First-principles data

[r2SCAN, for the best-conducting or the mean polarisation] cubic TiW₃N₄ in Pm-3m, cubic (remark: above a zero of ε1 at 4.54 eV that is too damped to count): first plasmon energy Ep (best-conducting or mean polarisation) = 17.42 eV
[r2SCAN, for the best-conducting or the mean polarisation] trigonal ZrZn₂Ge₂ in P-3m1, trigonal (remark: above a zero of ε1 at 0.79 eV that is too damped to count): first plasmon energy Ep (best-conducting or mean polarisation) = 15.78 eV
[r2SCAN+rVV10, for the best-conducting or the mean polarisation] tetragonal BiIn₄Te₃ in I4/mmm, tetragonal (remark: above a zero of ε1 at 1.38 eV that is too damped to count): first plasmon energy Ep (best-conducting or mean polarisation) = 14.02 eV
[r2SCAN+rVV10, for the best-conducting or the mean polarisation] tetragonal Nb₄NiGe in P4/mcc, tetragonal (remark: above a zero of ε1 at 0.59 eV that is too damped to count): first plasmon energy Ep (best-conducting or mean polarisation) = 19.29 eV
[r2SCAN, for the best-conducting or the mean polarisation] tetragonal PdZn₃ in I4/mmm, tetragonal: first plasmon energy Ep (best-conducting or mean polarisation) = 13.57 eV
[r2SCAN+rVV10, for the best-conducting or the mean polarisation] hexagonal KIn₂Sb₂ in P6₃/mmc, hexagonal (remark: above a zero of ε1 at 0.83 eV that is too damped to count): first plasmon energy Ep (best-conducting or mean polarisation) = 11.35 eV
[r2SCAN, for the best-conducting or the mean polarisation] orthorhombic Nd₂RuC₄ in Ibam, orthorhombic (remark: above a zero of ε1 at 0.48 eV that is too damped to count): first plasmon energy Ep (best-conducting or mean polarisation) = 14.11 eV
[r2SCAN, for the best-conducting or the mean polarisation] monoclinic Ca₄RhAu in C2/c, monoclinic (remark: above a zero of ε1 at 4.04 eV that is too damped to count): first plasmon energy Ep (best-conducting or mean polarisation) = 9.53 eV